Compound, Space group, System, Theory, Remark, Principal value of A(⁹⁹Tc) smallest in magnitude [MHz], Intermediate-magnitude principal value of the ⁹⁹Tc hyperfine tensor [MHz], Principal value of A(⁹⁹Tc) largest in magnitude [MHz], Core-electron part of the hyperfine constant A_iso(⁹⁹Tc) [MHz]
monoclinic indium gallium zinc oxide (InGaZnO₄), "P2/m, No. 10", "substitutional technetium on the gallium site, Ga and Zn ordered in rows, charge +1, spin 3/2, about Cs symmetry, nucleus: Tc with 5 O at 1.89 to 2.09 Å, part of the defect and with the most spin", HSE, "transition-metal guests' couplings missed their lab check; the orbital term is left out, and may be large", -303, -324, -358, -77.1